Computed values

phosphosilicate glass with one P to eight Si (modelled as Si32P4O74), reaction P-O + HCl → P-Cl + H-O of one molecule with one P-O bond, at one 1.58 Å bond picked for a low product, with the attacked P bonded to 4 O, and the leaving O to 1 P and 1 Si at an angle of 143° to the bond, with the molecule beside it, before it reacts by r2SCAN+rVV10 (remark: the glass is a bond-switching model) -> separation between the P under attack and the departing O 1.56 Å, distance from the molecule-derived Cl to the attacked P site 3.63 Å, d(Cl_molecule–H_transferred) 1.36 Å, distance between the leaving-group oxygen and the transferring hydrogen 3.58 Å
B/P co-doped amorphous silica (3 B and 2 P per 14 Si, Si$_{28}$B$_6$P$_4$O$_{75}$ supercell), reaction P-O + NH3 → P-NH2 + H-O of one molecule with one P-O bond, at one 1.58 Å bond picked as typical, with the attacked P bonded to 4 O, and the leaving O to 1 B and 1 P at an angle of 140° to the bond, in the product by r2SCAN+rVV10 (remark: the glass is a bond-switching model; other bonds change too) -> separation between the P under attack and the departing O 3.37 Å, distance from the molecule-derived N to the attacked P site 1.59 Å, d(N_molecule–H_transferred) 3.53 Å, distance between the leaving-group oxygen and the transferring hydrogen 0.99 Å